Ir2ScAgO6 (P-1, No. 2) was studied in r2SCAN, where its formation enthalpy equals -1.52 eV/atom.

Pd11CoTi2HfSc (Amm2, No. 38) was studied in r2SCAN, where its formation enthalpy equals -0.70 eV/atom.

Experimentally, Mg2TiO4 (Fd-3m) has a formation enthalpy of -2164 kJ/mol, or -3.2041 eV/atom (298 K). magnesium orthotitanate (Mg2TiO4) (P4_122, No. 91) (no spin) was studied in r2SCAN, where its formation enthalpy equals -3.16 eV/atom.

Within HSEsol, MgTb2S4 (Fd-3m, No. 227) is found to have a formation enthalpy of -2.11 eV/atom.

Within r2SCAN, NdVAsO (P4/nmm) is found to have a formation enthalpy of -2.06 eV/atom.

MnCo4Se8 (F-43m, No. 216) was studied in r2SCAN, where its formation enthalpy equals -0.39 eV/atom.

As measured, CaMoO3 (Pnma) has a formation enthalpy of -299.4 kcal/mol (298 K). CaMoO3 (Pnma) was studied in vdW-DF3-opt2, where its formation enthalpy equals -2.60 eV/atom.

Within r2SCAN, TaInF3 (Cmcm, No. 63) is found to have a formation enthalpy of -2.26 eV/atom.

Li2MnSiO6 (P2_1/m, No. 11) was studied in HSE06, where its formation enthalpy equals -1.98 eV/atom.

CoLa (I4_1/amd, No. 141) was studied in r2SCAN, where its formation enthalpy equals 0.04 eV/atom.

Ir4B (P2_1/m, No. 11) was studied in r2SCAN, where its formation enthalpy equals -0.11 eV/atom.

TiV2C2 (Immm) was studied in r2SCAN, where its formation enthalpy equals -0.73 eV/atom.

W19MoSi4 (P4/mmm) was studied in PBEsol, where its formation enthalpy equals -0.13 eV/atom.

Hf2CdSrO6 (Cmcm, No. 63) was studied in r2SCAN, where its formation enthalpy equals -3.21 eV/atom.

InAuMgS2 (P3m1, No. 156) was studied in r2SCAN+rVV10, where its formation enthalpy equals -0.77 eV/atom.

Within r2SCAN, Co4Nb5Ge (Imma, No. 74) is found to have a formation enthalpy of -0.17 eV/atom.

Measurements on CaTiO3 (perovskite, Pnma) find a formation enthalpy of -1661 kJ/mol (298.15 K). calcium titanate (CaTiO3) (R-3, No. 148) was studied in r2SCAN, where its formation enthalpy equals -3.40 eV/atom.

Within r2SCAN+rVV10, Bi2Ga4SrSb2 (P-3m1, No. 164) is found to have a formation enthalpy of -0.30 eV/atom.

Within r2SCAN+rVV10, GeIrF8 (P3_121, No. 152) is found to have a formation enthalpy of -2.08 eV/atom.

W3TiSi2 (P4mm, No. 99) was studied in r2SCAN, where its formation enthalpy equals -0.21 eV/atom.

Within r2SCAN, Al5NiFe3Cr (P4mm, No. 99) is found to have a formation enthalpy of -0.28 eV/atom.

MgV2B2O6 (Pnnm, No. 58) was studied in r2SCAN+U, where its formation enthalpy equals -2.59 eV/atom.

AlCuBi2S5 (Cmc2_1, No. 36) (no spin) was studied in r2SCAN+rVV10, where its formation enthalpy equals -0.64 eV/atom.

Within r2SCAN+rVV10, CoMo2As3 (Pnma, No. 62) is found to have a formation enthalpy of -0.24 eV/atom.